crystal  case  functional  remark  result
amorphous In-Ga-Zn oxide (In:Ga:Zn = 5:1:6)  O atom (neighbours In at 2.13 Å (which has 6 O), In at 2.20 Å (6 O), In at 2.25 Å (6 O), In at 2.30 Å (6 O)), defect-free, quenched sample 3, rearranged to a lower form, 1 eV broadening, energy scale calibrated to ZnO's measured peak  r2SCAN with half a core hole  not checked against measurements; a learned potential made the glass  σ_peak (O K-edge absorption, 1st of 3 peaks) 1.14 Mb; σ_abs at O K-edge peak 2 of 3 0.80 Mb; photoabsorption cross-section σ at the 3rd of 3 O K-edge peaks 1.03 Mb
interstitial H in a non-crystalline In-Ga-Zn mixed oxide (In:Ga:Zn = 1:1:2 by moles of metal)  mean of the samples  HSE06 (relaxed in HSE06) + transition-state theory with r2SCAN prefactors  a learned potential made the glass; the activation energy is too high, to judge by measurements  log10 diffusion coefficient (cm²/s) of the defect with charge +1 at T = 100 °C -17.9; log10 diffusion coefficient (cm²/s) of the defect with charge +1 at T = 200 °C -14.4; log10 diffusion coefficient (cm²/s) of the defect with charge +1 at T = 300 °C -12.2; log10 diffusion coefficient (cm²/s) of the defect with charge +1 at T = 400 °C -10.6
gas-phase reaction Si(NCO)4 + HF → SiF(NCO)3 + HNCO  -  r2SCAN-D4//PBE0-D3(BJ)  not checked against measurements  ΔH_rxn at 298 K -54.7 kJ mol⁻¹
β-Ga2O3 (C2/m) with In on 4.17% of the Ga sites (1.6×10²¹ cm⁻³)  periodic array of neutral dopants, site beside 6 O, at the undoped r2SCAN lattice, site symmetry m, no spin-orbit coupling  TASK on r2SCAN geometries  not checked against measurements  host-band free-carrier density normalised to the dopant density 0.00